DFT results

We ran r2SCAN meta-GGA on interstitial Se in AlRuO4 (P21/c) and found that its Se-induced change in net cell magnetic moment (one atom added) is 1.94 μB.
When the Se interstitial in barium iron uranium oxide (Ba₂FeUO₆) (Fm3̄m, cubic) is calculated with r²SCAN+U, the Se-induced change in net cell magnetic moment (one atom added) is 0.00 μB.
We ran r2SCAN meta-GGA on the Se interstitial in iron cobalt boride (FeCo₂B) (Pnma, orthorhombic) and found that its Se-induced change in net cell magnetic moment (one atom added) is -2.5 μB.
We ran r2SCAN meta-GGA on the Se interstitial in nickel silicide (Ni₅Si₂) (Cccm, orthorhombic) and found that its Se-induced change in net cell magnetic moment (one atom added) is 0.00 μB.